Calculated properties

* CH3CH2CH2CH2 on Pt(111): rev-vdW-DF2 nearest surface Pt distance from adsorbate C 2.10 Å, C–C bond distance in the adsorbate 1.52 Å